Task: estimate the LDA result for a SrTiO3/SrHfO3 superlattice (perovskite structure, (001) orientation) (1 and 1 cation planes in turn, stress-free, space group Pc, pseudocubic axes a ≤ b) (remark: the same calculation in PBEsol on the r2SCAN+rVV10 structure missed its lab check; its symmetry isn't settled).
Answer: high-frequency dielectric constant along a 5.14, relative permittivity at optical frequencies for E ∥ b 5.14 and ε_∞ along c 5.25